Task: estimate the scalar-relativistic r²SCAN result for an isolated pair of neutral Fe and Cd atoms (lowest electronic state found, spin-unrestricted).
Answer: net number of unpaired spins (1.6 Å apart) 4, net number of unpaired spins (1.8 Å apart) 4, net number of unpaired spins (2 Å apart) 4, net number of unpaired spins (2.2 Å apart) 4, net number of unpaired spins (2.4 Å apart) 4 and net number of unpaired spins (2.6 Å apart) 4

Task: estimate the scalar-relativistic r²SCAN result for the C + Ir system (two neutral atoms in free space) (spin-polarized (unrestricted), lowest state found).
Answer: net number of unpaired spins (0.5 Å apart) 1, net number of unpaired spins (0.6 Å apart) 1, net number of unpaired spins (0.7 Å apart) 1, net number of unpaired spins (0.8 Å apart) 1, net number of unpaired spins (0.9 Å apart) 1 and net number of unpaired spins (1 Å apart) 1

Q: What does scalar-relativistic r²SCAN give for the Br + Lu system (two neutral atoms in free space) (spin-polarized (unrestricted), lowest state found)?
A: The net number of unpaired spins (1.8 Å apart) is 0.00, the net number of unpaired spins (2 Å apart) is 0.00 and the net number of unpaired spins (2.2 Å apart) is 0.00.

Q: What does scalar-relativistic LDA give for an isolated pair of neutral P and Bi atoms (lowest electronic state found, spin-unrestricted) (remark: unlike r2SCAN's)?
A: The net number of unpaired spins (0.45 Å apart) is 2.

Q: What does scalar-relativistic r²SCAN give for the Ar + Hg system (two neutral atoms in free space) (spin-polarized (unrestricted), lowest state found)?
A: The net number of unpaired spins (0.7 Å apart) is 0.00, the net number of unpaired spins (0.8 Å apart) is 0.00, the net number of unpaired spins (0.9 Å apart) is 0.00, the net number of unpaired spins (1 Å apart) is 0.00, the net number of unpaired spins (1.1 Å apart) is 0.00 and the net number of unpaired spins (1.2 Å apart) is 0.00.

Q: What does scalar-relativistic r²SCAN give for the Be + Tl system (two neutral atoms in free space) (spin-polarized (unrestricted), lowest state found)?
A: The net number of unpaired spins (0.45 Å apart) is 1, the net number of unpaired spins (0.5 Å apart) is 1, the net number of unpaired spins (0.6 Å apart) is 1, the net number of unpaired spins (0.7 Å apart) is 3, the net number of unpaired spins (0.8 Å apart) is 3 and the net number of unpaired spins (0.9 Å apart) is 3.

Task: estimate the scalar-relativistic r²SCAN result for an isolated pair of neutral Ru and In atoms (lowest electronic state found, spin-unrestricted).
Answer: net number of unpaired spins (2.4 Å apart) 3

Q: What does scalar-relativistic r²SCAN give for an isolated Cd⁰–Cd⁰ atom pair (spin-polarized (unrestricted), lowest state found)?
A: The net number of unpaired spins (2.6 Å apart) is 0.00, the net number of unpaired spins (2.8 Å apart) is 0.00 and the net number of unpaired spins (3 Å apart) is 0.00.

Task: estimate the scalar-relativistic r²SCAN result for the As + Se system (two neutral atoms in free space) (spin-polarized (unrestricted), lowest state found).
Answer: net number of unpaired spins (0.25 Å apart) 1, net number of unpaired spins (0.3 Å apart) 1, net number of unpaired spins (0.35 Å apart) 1, net number of unpaired spins (0.4 Å apart) 1, net number of unpaired spins (0.45 Å apart) 1 and net number of unpaired spins (0.5 Å apart) 1

Q: What does scalar-relativistic LDA give for the Cl + Se system (two neutral atoms in free space) (spin-polarized (unrestricted), lowest state found) (remark: unlike r2SCAN's)?
A: The net number of unpaired spins (0.35 Å apart) is 1 and the net number of unpaired spins (0.8 Å apart) is 1.

Q: What does scalar-relativistic LDA give for the Zn + Pb system (two neutral atoms in free space) (spin-polarized (unrestricted), lowest state found) (remark: unlike r2SCAN's)?
A: The net number of unpaired spins (0.35 Å apart) is 4.

Task: estimate the scalar-relativistic ωB97M-V result for the Mo + Au system (two neutral atoms in free space) (spin-polarized (unrestricted), lowest state found) (remark: unlike r2SCAN's).
Answer: net number of unpaired spins (0.45 Å apart) 1, net number of unpaired spins (0.7 Å apart) 3 and net number of unpaired spins (1.5 Å apart) 3

Task: estimate the scalar-relativistic r²SCAN result for an isolated pair of neutral Se and Zr atoms (lowest electronic state found, spin-unrestricted).
Answer: net number of unpaired spins (0.3 Å apart) 2, net number of unpaired spins (0.35 Å apart) 2, net number of unpaired spins (0.4 Å apart) 2, net number of unpaired spins (0.45 Å apart) 2, net number of unpaired spins (0.5 Å apart) 0.00 and net number of unpaired spins (0.6 Å apart) 0.00

Q: What does scalar-relativistic r²SCAN give for the Tc + Ru system (two neutral atoms in free space) (spin-polarized (unrestricted), lowest state found)?
A: The net number of unpaired spins (0.3 Å apart) is 1, the net number of unpaired spins (0.35 Å apart) is 3, the net number of unpaired spins (0.4 Å apart) is 1, the net number of unpaired spins (0.5 Å apart) is 3, the net number of unpaired spins (0.6 Å apart) is 5 and the net number of unpaired spins (0.7 Å apart) is 5.

Task: estimate the scalar-relativistic LDA result for the K + Y system (two neutral atoms in free space) (spin-polarized (unrestricted), lowest state found) (remark: unlike r2SCAN's).
Answer: net number of unpaired spins (0.6 Å apart) 0.00, net number of unpaired spins (1 Å apart) 0.00, net number of unpaired spins (1.2 Å apart) 2 and net number of unpaired spins (1.3 Å apart) 2

Task: estimate the scalar-relativistic r²SCAN result for the P + Cl system (two neutral atoms in free space) (spin-polarized (unrestricted), lowest state found).
Answer: net number of unpaired spins (1.5 Å apart) 2, net number of unpaired spins (1.6 Å apart) 2 and net number of unpaired spins (1.8 Å apart) 2

Task: estimate the scalar-relativistic r²SCAN result for the Ge + Bi system (two neutral atoms in free space) (spin-polarized (unrestricted), lowest state found).
Answer: net number of unpaired spins (1.4 Å apart) 1, net number of unpaired spins (1.5 Å apart) 1, net number of unpaired spins (1.6 Å apart) 1, net number of unpaired spins (1.8 Å apart) 1, net number of unpaired spins (2 Å apart) 1 and net number of unpaired spins (2.2 Å apart) 1

Task: estimate the scalar-relativistic r²SCAN result for the Rh + La system (two neutral atoms in free space) (spin-polarized (unrestricted), lowest state found).
Answer: net number of unpaired spins (0.35 Å apart) 0.00, net number of unpaired spins (0.4 Å apart) 0.00, net number of unpaired spins (0.45 Å apart) 0.00, net number of unpaired spins (0.5 Å apart) 2, net number of unpaired spins (0.6 Å apart) 4 and net number of unpaired spins (0.7 Å apart) 2

Task: estimate the scalar-relativistic r²SCAN result for an isolated pair of neutral Mn and Cu atoms (lowest electronic state found, spin-unrestricted) (remark: spin-contaminated, so the true ground state's may differ).
Answer: net number of unpaired spins (0.5 Å apart) 2

Q: What does scalar-relativistic CCSD(T) give for the Mn + In system (two neutral atoms in free space) (spin-polarized (unrestricted), lowest state found) (remark: unlike r2SCAN's)?
A: The net number of unpaired spins (0.3 Å apart) is 0.00, the net number of unpaired spins (1.2 Å apart) is 0.00 and the net number of unpaired spins (1.3 Å apart) is 0.00.

Task: estimate the scalar-relativistic Hartree-Fock result for the As + Y system (two neutral atoms in free space) (spin-polarized (unrestricted), lowest state found) (remark: unlike r2SCAN's).
Answer: net number of unpaired spins (0.35 Å apart) 2

Q: What does scalar-relativistic r²SCAN give for the Si + La system (two neutral atoms in free space) (spin-polarized (unrestricted), lowest state found)?
A: The net number of unpaired spins (0.8 Å apart) is 3, the net number of unpaired spins (0.9 Å apart) is 3, the net number of unpaired spins (1 Å apart) is 3, the net number of unpaired spins (1.1 Å apart) is 1, the net number of unpaired spins (1.2 Å apart) is 1 and the net number of unpaired spins (1.3 Å apart) is 1.

Task: estimate the scalar-relativistic r²SCAN result for an isolated pair of neutral Mo and Pb atoms (lowest electronic state found, spin-unrestricted).
Answer: net number of unpaired spins (0.4 Å apart) 2, net number of unpaired spins (0.45 Å apart) 4, net number of unpaired spins (0.6 Å apart) 0.00, net number of unpaired spins (0.7 Å apart) 0.00, net number of unpaired spins (0.8 Å apart) 0.00 and net number of unpaired spins (0.9 Å apart) 0.00

Task: estimate the scalar-relativistic r²SCAN result for an isolated pair of neutral Zr and Bi atoms (lowest electronic state found, spin-unrestricted).
Answer: net number of unpaired spins (0.8 Å apart) 1, net number of unpaired spins (0.9 Å apart) 1, net number of unpaired spins (1 Å apart) 1, net number of unpaired spins (1.1 Å apart) 1, net number of unpaired spins (1.3 Å apart) 3 and net number of unpaired spins (1.4 Å apart) 3